DFT results

AuCu3-type ScGa₃
functional: DFT-PBEsol
ΔH_f: -0.56 eV per atom

fcc Cu
functional: DFT-PBE
electronic density of states near the Fermi level (within about 0.2 eV): 0.309 states/eV per atom
Fermi velocity averaged over the Fermi surface: 10.78 10⁵ m/s